Computed values

TbCrGeO5 (Pbam, No. 55) by r²SCAN+U (remark: 4f moments left out) => net magnetization 0.00 μ_B/atom
CoPt8 (I4/mmm, No. 139) by r2SCAN => net magnetization 0.48 μ_B/atom
TaFePd6 (P4/mmm, No. 123) by r2SCAN => net magnetization 0.00 μ_B/atom
Zr6NiSb2 (P-62m) by r2SCAN => net magnetization 0.00 μ_B/atom
Ca2AuTaO6 (P21/m, No. 11) by r2SCAN => net magnetization 0.00 μ_B/atom
ordered inverse spinel MgIn2O4 (P4122, No. 91) by r2SCAN => net magnetization 0.00 μ_B/atom
TiSn3O8 (Immm) by HSE06 => net magnetization 0.00 μ_B/atom
Na3CdIn (P21/m) by r2SCAN => net magnetization 0.00 μ_B/atom